tetragonal NaScSn in P4/nmm by r²SCAN => magnetic moment 0.00 μB/atom
orthorhombic ScCoSi in Pnma by r²SCAN => volume 14.8 Å³/atom